First-principles data

Ga6Al2N5P3 (Pm), Ge substituting for P (site 1 of 3), 1 in 6 by r2SCAN+rVV10 (remark: doubtful) → substitution energy 1.66 eV
RaGaAs (P3m1), neutral Ga vacancy, 27-atom cell by GGA-PBEsol → computed energy of the lowest unoccupied state relative to the highest occupied state 0.000 eV
MgTaN2 (101) (I41/amd, No. 141), 7.7-Å-thick slab by HSEsol+SOC (remark: doubtful) → E_vac − E_F 2.46 eV
Ga3NAsSb (Cm), (010) surface, 3.8 Å film by MGGAC → E_vac − E_CBM 3.58 eV
Nb3Zr3GeSi2 (P-62m) by optB88-vdW (remark: doubtful: it includes the strain energy of another functional's geometry) → formation energy from the elements -0.44 eV atom⁻¹
Ti3NbN4 (Pm-3m) by r²SCAN → unit cell dimension a 4.285 Å
ordered Mg0.5Zn0.5Te (Pmn21, No. 31) by DD-RSH-CAM → computed band-gap energy 2.98 eV
CrMn3Te8 (R-3m, No. 166), 2D sheet, 1L by HSE03 → computed band-gap energy 0.00 eV
CuAl4 (I4/mmm), (110) surface, 6.0 Å film by LDA → computed band-gap energy 0.00 eV
V5InB2 (Immm, No. 71) by r2SCAN+D3(BJ) → formation energy from the elements -0.24 eV atom⁻¹
ordered Mg0.5Hg0.5PbSe2 (I-42m, No. 121) by r²SCAN (remark: doubtful: the cell is unstable against strain in DFT) → C11 42.34 GPa, C12 36.32 GPa, C13 38.34 GPa, C33 53.83 GPa, C44 -24.09 GPa
CuPt7Au (Imm2) by GGA-PBEsol → computed band-gap energy 0.00 eV